## Si(001)-(2×1)-Cl surface with SB steps (rebonded), reaction SiH4(g) + Cl* → H* + SiH3Cl(g) (exchange with a surface group; the two bonds swap partners) at a surface Si atom that is rebonded to a step, in-plane supercell area 4.73 nm²
transition-state theory on ωB97M-V//r2SCAN+rVV10 results
remark: not checked against measurements
log10 r (r in s⁻¹ per free site), from the gas phase at 1 Torr and 400 °C: -8.0
log10 r (r in s⁻¹ per free site), from the gas phase at 1 Torr and 600 °C: -5.4
log10 r (r in s⁻¹ per free site), from the gas phase at 1 Torr and 800 °C: -3.7
log10 r (r in s⁻¹ per free site), from the gas phase at 1 Torr and 1000 °C: -2.5
log₁₀ of the first-order rate constant for reaction from the adsorbed state, in s⁻¹, at 400 °C: -1.0
log₁₀ of the first-order rate constant for reaction from the adsorbed state, in s⁻¹, at 600 °C: 2.0